{"formula": "Fe2Pt3Co7", "sg": "C2/m", "xc": "SevenNet-l3i5 (machine-learned potential)", "lowest Γ-point phonon frequency excluding acoustic modes (imaginary reported as negative) [cm-1]": -32.82}
{"formula": "monoclinic Al3Ga3N7Sc", "sg": "Cm", "xc": "MACE-MPA-0 (machine-learned potential)", "lowest Γ-point phonon frequency excluding acoustic modes (imaginary reported as negative) [cm-1]": 114.4}